formula & space group & system & functional & remark & mean N 1s BE shift vs. defect-free bulk in the initial-state approximation (5 atoms 3.3 Å from the defect centre, lower-valued of 2 groups at this distance) [eV] & initial-state ΔEB(N 1s) w.r.t. perfect crystal (avg. of 6 atoms at r = 3.3 Å from defect center, higher-valued of 2 site types at this r) [eV] \\
\hline
wurtzite GaN & P63mc & Si atom occupying a N lattice site, charge state -1 & r²SCAN & such values missed their lab check & -0.51 & -0.46 \\